DFT results

formula  functional  d(W-Br) for the reacting bond of reactant 1 [Å]  Mayer bond order of the reacting W-Br bond in the first reactant  Hirshfeld charge of W in the first reactant [e]  length of the reacting B–H bond in the second reactant [Å]  B-H Mayer BO (reacting bond, reactant 2)  Hirshfeld charge at the B center of the second reactant [e]
ligand redistribution WH3Br2(g) + BH3(g) → WH4Br(g) + BH2Br(g)  ωB97X-D3(BJ)  2.37  1.20  0.35  1.20  0.98  0.18